Computed values

At the transition-state theory on r2SCAN+rVV10 level, one H2O molecule in densified vitreous SiO2 (at one cell's bottleneck, in a ring of 10 Si and 10 O atoms, centred 1.53 Å from the nearest atom of the undisturbed glass, closest contact H to O 1.48 Å) (remark: not checked against measurements; the glass is a bond-switching model; a lower path may be missing; uncertain by an order of magnitude or more; a real film may be far more permeable) shows a log10 of the permeability in mol/(m s Pa) (that cell's, dilute gas, 200 °C) of -25.6, a log10 of the permeability in mol/(m s Pa) (that cell's, dilute gas, 400 °C) of -22.9 and a log10 of the permeability in mol/(m s Pa) (that cell's, dilute gas, 900 °C) of -20.0.